Simulation summary

When Li2AgAuPd2O4 in Pmm2, orthorhombic is calculated with DFT (PBE) (remark: doubtful: the gap is so narrow that the bands may be inverted), the m_h* (harmonic average over directions) is 0.479 m_e.
When Mg2CdZn2O5 in R3m, rhombohedral is calculated with PW91, the m_h* (harmonic average over directions) is 1.032 m_e.
We ran DFT (r2SCAN) on rock-salt MgSe in Fm-3m and found that its m_h* (harmonic average over directions) is 0.402 m_e and its melting point is 1748 K. In experiments on it, the melting point is 1560 K (rock salt).
When Cd4SeTe3 in Pmm2, orthorhombic (-3% biaxial strain in the (100) plane) is calculated with DFT (r2SCAN), the m_h* (harmonic average over directions) is 0.231 m_e and the mean biaxial stress (tension positive) is -2.015 GPa.